free-standing graphene sheet with a six-atom vacancy (one ring), N substituted at its 6 edge sites and one CH4 molecule on top, dissociated and chemisorbed / r2SCAN+rVV10 (remark: one such state, which may not be the lowest) / distance of its centre of mass from the sheet's mid-plane: 1.11 Å / lateral distance of its centre of mass from the defect's centre: 1.34 Å / Bader charge of the molecule's atoms together: 1.05 e / shortest distance from the molecule's H to the sheet's N: 1.02 Å / shortest distance from the molecule's C to the sheet's N: 1.48 Å / longest C-H distance between the molecule's formerly bonded atoms: 3.680 Å